Simulation summary

CaIrPtGe2 in P4/nmm was studied in r²SCAN, where its plasma energy equals 4.22 eV, its v_F,rms equals 5.85 ×10⁵ m/s, its interconnect figure of merit ρλ equals 17.4 ×10⁻¹⁶ Ω m², its smallest principal plasma frequency equals 2.93 eV, its maximum plasma frequency equals 4.74 eV and its electrical resistivity times electron mean free path (ρ·λ) for transport along the best axis equals 13.7 ×10⁻¹⁶ Ω m².